Calculated properties

We ran r2SCAN on Al8As9Si15 [No. 115] and found that its bulk modulus is 83 GPa.

When Pd3P2Se6S2 [P-3m1] is calculated with r²SCAN+rVV10, the bulk modulus is 18 GPa.

Measurements on CaSO4 (anhydrite, Cmcm) find a bulk modulus of 56.1 GPa (adiabatic). When CaSO4 [I-42m] is calculated with r²SCAN+rVV10, the bulk modulus is 75 GPa.

We ran r²SCAN+rVV10 on Au2BaLa2Sb4Zn [No. 122] and found that its bulk modulus is 65 GPa.

We ran r2SCAN on CoNi4Si8Zn2 [No. 12] (without spin polarization) and found that its bulk modulus is 163 GPa.

When B3In2Se3 [No. 2] is calculated with r2SCAN, the bulk modulus is 11 GPa.

We ran r²SCAN+rVV10 on ordered WP2Te0.5Se1.5 [No. 6] and found that its bulk modulus is 39 GPa.

We ran r²SCAN+rVV10 on Ag3PS4 [No. 8] and found that its bulk modulus is 49 GPa.

When AgCs5Si3Te9 [No. 198] is calculated with r²SCAN+rVV10, the bulk modulus is 10 GPa.

We ran r²SCAN+rVV10 on Ir4LaSb9Sn3 [No. 146] and found that its bulk modulus is 111 GPa.

When BaS3SnSr [No. 156] is calculated with r²SCAN+rVV10, the bulk modulus is 52 GPa.

When CsGaHgTe3 [No. 15] is calculated with r2SCAN, the bulk modulus is 21 GPa.